Simulation summary

Fe2 Na3 S4 (Pnma, no. 62); r2SCAN meta-GGA; specific heat at constant volume at 298 K: 0.669 kJ/(kg K)
ordered ZnTe0.5S0.5 (Cm, no. 8); r2SCAN meta-GGA; specific heat at constant volume at 298 K: 0.322 kJ/(kg K)
Ca1 Mn2 O6 Sn1 (R3, no. 146); r²SCAN+U; specific heat at constant volume at 298 K: 0.530 kJ/(kg K)
Ca1 In2 O6 Ti1 (R3, no. 146); r2SCAN meta-GGA; specific heat at constant volume at 298 K: 0.474 kJ/(kg K)